First-principles data

When C4F6 (#166) (+3% biaxial strain in the (0001) plane, other dimensions held) is calculated with HISS, the calculated Eg^dir is 8.552 eV. When SO2Cl2 (sulfuryl chloride) (#43) is calculated with r²SCAN+rVV10, the calculated Eg^dir is 4.698 eV. We ran HSE06@PBE on MgZn2Se3 (#119) and found that its calculated Eg^dir is 2.670 eV. When BiAs2InSe2Te4 (#6) (-3% biaxial strain in the (001) plane) is calculated with mTASK, the calculated Eg^dir is 0.403 eV. We ran r2SCAN on Sc3Ga2Al2N7 (#160) and found that its calculated Eg^dir is 1.712 eV. When C32H34N2O2S2 (#2) (at 4.5 GPa) is calculated with HSE06+D3(BJ), the calculated Eg^dir is 1.629 eV. We ran HSE06 on Sr2TaNbO7 (#38) and found that its calculated Eg^dir is 4.051 eV. When 2H-WTe2 (P63/mmc) (+1.5% uniaxial strain along [11-20], other dimensions held) is calculated with MN12-SX, the calculated Eg^dir is 1.264 eV and the median photon energy of the optical transitions is 3.924 eV. When MgZnSSe (R3m) (-2% biaxial strain in the (10-10) plane) is calculated with PBEsol, the calculated Eg^dir is 1.848 eV. When ordered PbMgS0.5Se1.5 (#156) (on the lattice of Pb2Cd2SSe3) is calculated with HSE12, the calculated Eg^dir is 2.545 eV. When Pb5SnS5Se (#6) (+2% uniaxial strain along [100], other dimensions held) is calculated with r2SCAN, the calculated Eg^dir is 0.363 eV. We ran PBEsol on LaSiNbO6 (P-31c) and found that its calculated Eg^dir is 3.155 eV.